DFT results

compound; space group; case; theory; remark; substitutional energy [eV]
orthorhombic perovskite LaInO₃; -; lutetium substitutional on lanthanum, 1 out of 8; AM05; doubtful: it includes the strain energy of another functional's geometry; 0.38
ordered W₀.₇₅Mo₀.₂₅S₀.₅Se₁.₅; Cm; niobium substitutional on tungsten (next to 6 Se), 1 out of 6; PET-OMat-S+D3(BJ) (machine-learned potential); -; -0.87
Pd₃Te₄; I4₁/amd; platinum substitutional on palladium (4-fold site), 1 out of 12; TM; doubtful: it includes the strain energy of another functional's geometry; 0.20
HfZr₃MoC₅; R3m; oxygen substitutional on carbon (site 3 of 5), 1 out of 15; BEEF-vdW; doubtful: it includes the strain energy of another functional's geometry; -4.20
HfGe₂; P3₂12; scandium substitutional on hafnium, 1 out of 9; PET-OMAD-S (machine-learned potential); -; 0.07
Cr2GaC MAX phase; P63/mmc; Cu substituting for Cr, 1 in 16; MACE-MPA-0 (machine-learned potential); -; 1.66
NiAs-type TiS; -; bromine substitutional on sulfur, 1 out of 18; DFT-LDA; doubtful: it includes the strain energy of another functional's geometry; 2.20
ordered CuBS₁.₅Se₀.₅; C2; mercury substitutional on copper, 1 out of 8; r2SCAN+D3(BJ)-ATM; -; 2.99
famatinite-type Cu₃SbSe₄; -; titanium substitutional on antimony, 1 out of 4; DFT (PBEsol); -; -2.14
Mg2TiPd9; P4/mmm; Sc substituting for Ti, 1 in 4; SevenNet-0 (machine-learned potential); -; -0.62
Zr₅Ge₃; P6₃/mcm; antimony substitutional on germanium, 1 out of 12; BEEF-vdW; doubtful: it includes the strain energy of another functional's geometry; 0.43
ZrInSeS; R3m; hafnium substitutional on zirconium, 1 out of 7; DFT (r2SCAN); doubtful: it includes the strain energy of another functional's geometry; -0.17